DFT results

Crystal; Symmetry; Functional; Result
YTi2Si4; Immm; r2SCAN meta-GGA; "elastic constant (C44) 76.8 GPa; elastic constant (C55) 58.1 GPa; elastic constant (C66) 104 GPa"
EuAg2; Imma; r2SCAN meta-GGA; "elastic constant (C44) 18.9 GPa; elastic constant (C55) 23.9 GPa; elastic constant (C66) 16.8 GPa"
AlB2-type ScB2; -; r2SCAN meta-GGA; "elastic constant (C11) 514 GPa; elastic constant (C12) 46.7 GPa; elastic constant (C13) 64.4 GPa; elastic constant (C33) 397 GPa; elastic constant (C44) 189 GPa"
BaAgScTe2Se; Cmcm; r2SCAN+rVV10; "elastic constant (C11) 85.7 GPa; elastic constant (C12) 31.7 GPa; elastic constant (C13) 28.9 GPa; elastic constant (C22) 68.6 GPa; elastic constant (C23) 31.5 GPa; elastic constant (C33) 90.8 GPa"
Y4ZnAl3; P4/mmm; r2SCAN meta-GGA; "elastic constant (C11) 93.2 GPa; elastic constant (C12) 45.3 GPa; elastic constant (C13) 60.6 GPa; elastic constant (C33) 77.8 GPa; elastic constant (C44) 67.9 GPa; elastic constant (C66) 67.6 GPa"
Na2NpGeO6; P42/m; r2SCAN meta-GGA; elastic constant (C16) 5.8 GPa
BaY2Si3O10; P21/m; r2SCAN meta-GGA; elastic constant (C46) 20.9 GPa
Bi4MnSe7; C2/m; r2SCAN+rVV10; elastic constant (C46) -0.2 GPa
CoPd5P; P4/mmm; r2SCAN meta-GGA; "elastic constant (C11) 250 GPa; elastic constant (C12) 167 GPa; elastic constant (C13) 129 GPa; elastic constant (C33) 263 GPa; elastic constant (C44) 59.9 GPa; elastic constant (C66) 103 GPa"
MnZr(AsO4)2; I-4m2; r2SCAN+U; "elastic constant (C11) 260 GPa; elastic constant (C12) 63.6 GPa; elastic constant (C13) 117 GPa; elastic constant (C33) 367 GPa; elastic constant (C44) 71.7 GPa; elastic constant (C66) 31.6 GPa"
ScRuGa; Imma; r2SCAN meta-GGA; "elastic constant (C11) 202 GPa; elastic constant (C12) 73.6 GPa; elastic constant (C13) 124 GPa; elastic constant (C22) 260 GPa; elastic constant (C23) 134 GPa; elastic constant (C33) 209 GPa"
Tm3PbC; Pm-3m; r2SCAN meta-GGA; "elastic constant (C11) 197 GPa; elastic constant (C12) 36.7 GPa; elastic constant (C44) 63.1 GPa"
YTe2Se; Cmcm; r2SCAN+rVV10; "elastic constant (C11) 115 GPa; elastic constant (C12) 10.1 GPa; elastic constant (C13) 79.7 GPa; elastic constant (C22) 66.9 GPa; elastic constant (C23) 8.7 GPa; elastic constant (C33) 119 GPa"
Nd2Ti2O7; P21; r2SCAN meta-GGA; "elastic constant (C11) 319 GPa; elastic constant (C12) 149 GPa; elastic constant (C13) 114 GPa; elastic constant (C22) 277 GPa; elastic constant (C23) 86.3 GPa; elastic constant (C33) 201 GPa"
Sr2MgGa2As4; C2/m; r2SCAN meta-GGA; "elastic constant (C44) 20.9 GPa; elastic constant (C55) 19.5 GPa; elastic constant (C66) 23.1 GPa; elastic constant (C15) -2.7 GPa; elastic constant (C25) -1.7 GPa; elastic constant (C35) 2.1 GPa"
CoPO4; Cmcm; r2SCAN+U; "elastic constant (C11) 282 GPa; elastic constant (C12) 86.8 GPa; elastic constant (C13) 66.4 GPa; elastic constant (C22) 176 GPa; elastic constant (C23) 40.4 GPa; elastic constant (C33) 140 GPa"